Computed values

LaInF<sub>6</sub> (Fm-3m, cubic) | WC | K<sub>0</sub> 74 GPa
TaNb<sub>2</sub>Hg<sub>6</sub>In<sub>3</sub> (Cmmm, orthorhombic), at the lattice parameters of TaNb<sub>2</sub>Au<sub>6</sub>In<sub>3</sub> | PET-OMAD-S (machine-learned potential) (remark: without LO-TO splitting) | highest phonon wavenumber at q = 0 (without LO–TO splitting) 212 cm⁻¹
In5P2AsSb2 (I-4m2) | DFT-HSE06 | conduction-band effective mass 0.03 m₀
Ti<sub>7</sub>GaN<sub>2</sub> (Fm-3m, cubic) | SevenNet-0 (machine-learned potential) | softest optical mode frequency at q = 0 (negative if unstable) 54.40 cm⁻¹